CuAgC8P6 (Cm, monoclinic) by GAM (remark: doubtful: it includes the strain energy of another functional's geometry) -> formation energy 0.85 eV/atom
Y2Sc2BiSe3 (yttrium scandium bismuth selenide) (Cmmm, orthorhombic) by HSE06 -> formation energy -1.61 eV/atom
Ge2Si (I4/mmm) by r²SCAN-L -> formation energy 0.55 eV/atom
Cd3Be3S2Se4 (P3m1, trigonal) by r²SCAN -> formation energy -0.75 eV/atom
H2Mn2O3 (P-3m1, trigonal) by r²SCAN+rVV10 (remark: not the ground state) -> formation energy -1.56 eV/atom
WGeO4 (P-42_1m, tetragonal) by r²SCAN -> formation energy -1.83 eV/atom
In2Ga3As4Sb (R3m, rhombohedral) by mBEEF (remark: doubtful: it includes the strain energy of another functional's geometry) -> formation energy -0.31 eV/atom
CaSnZn2O4 (calcium tin zinc oxide) (P2/m, monoclinic) by r²SCAN -> formation energy -1.69 eV/atom
Ti2Ag5 (I4/mmm) by BEEF-vdW (remark: doubtful: it includes the strain energy of another functional's geometry) -> formation energy 0.00 eV/atom
Ba2SnBi2 (Ibam) by PBEsol -> formation energy -0.64 eV/atom
Sc3GaAlSb5 (scandium gallium aluminum antimonide) (Imm2, orthorhombic) by PBEsol -> formation energy -0.22 eV/atom
Cd2MgSe2Te (P3m1) by MACE-MPA-0 (machine-learned potential) -> formation energy -0.74 eV/atom
C4GeSi7 (P3m1) by PET-OMat-S (machine-learned potential) -> formation energy 0.66 eV/atom
Cu4AgSn (C2/m) by PET-MAD-S 1.6 (machine-learned potential) (remark: doubtful: it relaxed to a cell whose proportions differ from the given one's by over 8%) -> formation energy 0.09 eV/atom
HfZrMg4 (Immm) by PBEsol -> formation energy 0.14 eV/atom
RuAuP (F-43m) by MS1 -> formation energy 0.07 eV/atom
C7H5As (Pc, monoclinic) by rev-vdW-DF2 (remark: doubtful: it includes the strain energy of another functional's geometry) -> formation energy 0.31 eV/atom
intermetallic Au4AgGa (Cmmm, orthorhombic) by r²SCAN -> formation energy -0.05 eV/atom
intermetallic Zr2CoNi (Amm2, orthorhombic) by LAK (remark: doubtful: it includes the strain energy of another functional's geometry) -> formation energy -0.18 eV/atom
Ba5BiAsO2 (Cm, monoclinic) by r²SCAN -> formation energy -1.91 eV/atom
La3Ag2NiGa2Sn (Imm2) by MACE-MPA-0 (machine-learned potential) -> formation energy -0.51 eV/atom
intermetallic CuPt2AgAl4 (Cmmm, orthorhombic) by r²SCAN -> formation energy -0.57 eV/atom
In2Ga3As2Sb3 (Imm2, orthorhombic) by PBEsol -> formation energy -0.13 eV/atom
intermetallic Au3Ag4Cu2Sn3 (P3m1, trigonal) by HSE06 -> formation energy 0.09 eV/atom